DFT results

AM05 run on CoCu (Pm-3m) (remark: doubtful: it includes the strain energy of another functional's geometry) finished: enthalpy of formation = 0.27 eV atom⁻¹